DFT results

crystal  case  method  remark  overall barrier to travel 10 Å from the most stable position [eV]
an extra Co atom in amorphous SiO2 of ordinary density, built by bond switching  charge 0, mean over cells  PBEsol on r2SCAN geometries  not checked against measurements; the glass is a bond-switching model; an electronic state is unsure  1.89
interstitial Ga in amorphous SiBCN containing 8% H  charge: +1, configurational average over supercells  HSE06 on r2SCAN geometries  not checked against measurements; the glass is a bond-switching model; the guest binds to a flaw of the glass in some cells  1.87